sapphire (Al₂O₃), Y substituting for Al (Y_Al), total spin moment of 1 μB in the +1 charge state and 0 μB in the 0 charge state by r2SCAN (remark: one charge would lose its carrier to a band; depends on the cell's size; such energies were too low in their lab check) => vertical emission energy for recombination of a conduction band electron with the defect in charge state +1 6.72 eV, vertical optical transition energy for hole ionization at q = +1 0.43 eV
diamond cubic Si in Fd-3m, Au on Si's site next to interstitial F, net spin 2 μB at charge 0 and 1 μB at charge -1 by DD-r2SCAN (remark: it has rearranged away from the named sites; the spin is unsure; such values missed their lab check) => vertical emission energy for recombination of a conduction band electron with the defect in charge state 0 0.10 eV, vertical photoionisation energy for electron release from charge state -1 0.51 eV, vertical emission energy for recombination of a valence band hole with the defect in charge state -1 0.64 eV, vertical optical transition energy for hole ionization at q = 0 1.05 eV